Computed values

At the r²SCAN+rVV10 level, FeAuNi2 (Pmma) shows a mean density of states in a window of roughly ±0.2 eV centred on EF of 0.677 states/eV per atom, a spin polarization around the Fermi energy of -62.57 % and a max. atomic spin moment ms of 3.280 μB.
According to rev-vdW-DF2, Bi2GeS2Te2 (R-3m, no. 166) has a mean density of states in a window of roughly ±0.2 eV centred on EF of 0.047 states/eV per atom.
According to SCAN, In2NP (P3m1, no. 156) has a mean density of states in a window of roughly ±0.2 eV centred on EF of 0.103 states/eV per atom.
According to PBE, HfN3Zr2 (P-3m1, no. 164) has a mean density of states in a window of roughly ±0.2 eV centred on EF of 0.317 states/eV per atom.
At the MS2 level, Cd2SeTe (P4/mmm, no. 123) (at p = 1.5 GPa) shows a mean density of states in a window of roughly ±0.2 eV centred on EF of 0.297 states/eV per atom and a mean Fermi velocity ⟨vF⟩ of 4.629 10⁵ m/s.
According to LAK, In5Sn (C2/m) has a mean density of states in a window of roughly ±0.2 eV centred on EF of 0.441 states/eV per atom.
At the PBE level, CuO4Sn2Zn (P4mm, no. 99) shows a mean density of states in a window of roughly ±0.2 eV centred on EF of 0.425 states/eV per atom, a spin polarization around the Fermi energy of -9.72 % and a max. atomic spin moment ms of 0.119 μB.
According to PBE, Hf3Ge2 (P4/mbm) (+2.4% uniaxial strain along [110]) has a mean density of states in a window of roughly ±0.2 eV centred on EF of 0.695 states/eV per atom.
According to GFN1-xTB (tight binding), NbPtSe4 (P2/m, no. 10) has a mean density of states in a window of roughly ±0.2 eV centred on EF of 1.087 states/eV per atom.
According to PBEsol, TaNb3CN3 (Pmm2) (-0.5% uniaxial strain along [001]) has a mean density of states in a window of roughly ±0.2 eV centred on EF of 0.369 states/eV per atom, an energy relative to the unstrained structure of 0.381 meV/atom and a uniaxial stress (+ tensile, − compressive) of -2.388 GPa.
At the PBE level, Ba2NbO6Zr (Fm-3m, no. 225) shows a mean density of states in a window of roughly ±0.2 eV centred on EF of 0.223 states/eV per atom, a G_Hill of 86.32 GPa, a modulus of elasticity (Hill average) of 219.2 GPa, a total energy with respect to the P4/mmm structure of -2.72 meV/atom, a polycrystalline Poisson's ratio ν (Hill average) of 0.270 and a longitudinal wave velocity of the polycrystalline aggregate of 6.574 km/s.
At the LDA level, WSnTe4 (P3m1) (at 4.5 GPa) (remark: doubtful: the result may have an error that comes from the set-up or the analysis) shows a mean density of states in a window of roughly ±0.2 eV centred on EF of 0.581 states/eV per atom.
At the LDA level, SnMoSe4 (P-6m2) shows a mean density of states in a window of roughly ±0.2 eV centred on EF of 0.340 states/eV per atom.
At the LDA (VWN) level, C3NSc4 (Pm-3m, no. 221) shows a mean density of states in a window of roughly ±0.2 eV centred on EF of 0.587 states/eV per atom.
According to r2SCAN, BiO6Sn2Ta (P4/mmm, no. 123) has a mean density of states in a window of roughly ±0.2 eV centred on EF of 0.210 states/eV per atom.
At the LDA level, TiMoSe4 (P-6m2) shows a mean density of states in a window of roughly ±0.2 eV centred on EF of 0.248 states/eV per atom.
At the PBEsol level, GePt6Si2 (P31m, no. 157) shows a mean density of states in a window of roughly ±0.2 eV centred on EF of 0.177 states/eV per atom.
At the r2SCAN level, MoReSe4 (P-6m2, no. 187) shows a mean density of states in a window of roughly ±0.2 eV centred on EF of 0.538 states/eV per atom.
At the PBEsol level, CoRuAl2 (P4/mmm) (at 6 GPa) shows a mean density of states in a window of roughly ±0.2 eV centred on EF of 0.529 states/eV per atom and a mean Fermi velocity ⟨vF⟩ of 4.094 10⁵ m/s.
According to PBE, ZrNiGe2Si2 (C2) (on the lattice of TiNiGe2Si2) has a mean density of states in a window of roughly ±0.2 eV centred on EF of 0.478 states/eV per atom.
According to PBEsol, Co3Pd (Imm2, no. 44) (-2% uniaxial deformation along [100]) has a mean density of states in a window of roughly ±0.2 eV centred on EF of 0.901 states/eV per atom, a mean Fermi velocity ⟨vF⟩ of 3.349 10⁵ m/s, a spin polarization around the Fermi energy of -69.52 %, a max. atomic spin moment ms of 1.735 μB, an energy relative to the unstrained structure of 4.891 meV/atom and a uniaxial stress (+ tensile, − compressive) of -6.789 GPa.
At the PBEsol level, full-Heusler GeMnNi2 shows a mean density of states in a window of roughly ±0.2 eV centred on EF of 0.674 states/eV per atom, a mean Fermi velocity ⟨vF⟩ of 3.986 10⁵ m/s, a spin polarization around the Fermi energy of -25.35 % and a max. atomic spin moment ms of 3.204 μB.
At the PBE+rVV10L level, N2SiZn (P-6m2, no. 187) (at p = 6 GPa) shows a mean density of states in a window of roughly ±0.2 eV centred on EF of 0.259 states/eV per atom and a mean Fermi velocity ⟨vF⟩ of 5.280 10⁵ m/s.
At the TPSS level, NbP2Ta (Imm2, no. 44) shows a mean density of states in a window of roughly ±0.2 eV centred on EF of 0.172 states/eV per atom and a mean Fermi velocity ⟨vF⟩ of 3.774 10⁵ m/s.
According to PBEsol+D3(BJ), LuGaSn (Imma) (at 3 GPa) has a mean density of states in a window of roughly ±0.2 eV centred on EF of 0.458 states/eV per atom.
At the PBE level, Ba2Ru2N3F3 (Fmm2) (-0.8% uniaxial strain along [100]) shows a mean density of states in a window of roughly ±0.2 eV centred on EF of 0.181 states/eV per atom, an energy relative to the unstrained structure of 0.222 meV/atom and a uniaxial stress (+ tensile, − compressive) of -0.461 GPa.
According to r2SCAN, AlAsGaN (Pmm2, no. 25) (under uniaxial strain of +1.5% in the [100] direction, other dimensions fixed) (remark: doubtful) has a mean density of states in a window of roughly ±0.2 eV centred on EF of 0.071 states/eV per atom.
At the r2SCAN level, Nb2O6PbTa (Amm2, no. 38) (remark: doubtful) shows a mean density of states in a window of roughly ±0.2 eV centred on EF of 0.318 states/eV per atom.
According to AM05, an ultrathin sheet of NbSSe (+3% equibiaxial in-plane strain) has a mean density of states in a window of roughly ±0.2 eV centred on EF of 1.005 states/eV per atom, an energy relative to the unstrained structure of 24.35 meV/atom and a mean in-plane stress (σxx + σyy)/2 (negative in compression) of 3.655 N/m.
At the LDA (VWN) level, Ta2N (P63/mmc) shows a mean density of states in a window of roughly ±0.2 eV centred on EF of 0.510 states/eV per atom.
According to PBE+D3(BJ), Sc2SeTe2 (Cm, no. 8) (remark: doubtful) has a mean density of states in a window of roughly ±0.2 eV centred on EF of 0.240 states/eV per atom.
According to PBE, C3CrMoTa (P3m1, no. 156) has a mean density of states in a window of roughly ±0.2 eV centred on EF of 0.463 states/eV per atom, a spin polarization around the Fermi energy of 0.37 % and a max. atomic spin moment ms of 1.571 μB.